ruthenium aluminide (Pm-3m), argon interstitial (Ar_{i}), at 1 bar Ar, assuming no compound formation
functional: DFT (r2SCAN)
remark: not checked against measurements; the small cell strains the interstitial, raising its energy
log₁₀ solubility of Ar (Ar/host atomic ratio) at 100 °C: -163.8
log₁₀ solubility of Ar (Ar/host atomic ratio) at 400 °C: -93.6
log₁₀ solubility of Ar (Ar/host atomic ratio) at 800 °C: -61.0

molybdenum (Im-3m), argon interstitial (Ar_{i}), at 1 bar Ar, assuming no compound formation
functional: DFT (r2SCAN)
remark: not checked against measurements
log₁₀ solubility of Ar (Ar/host atomic ratio) at 100 °C: -180.9
log₁₀ solubility of Ar (Ar/host atomic ratio) at 400 °C: -103.2
log₁₀ solubility of Ar (Ar/host atomic ratio) at 800 °C: -67.2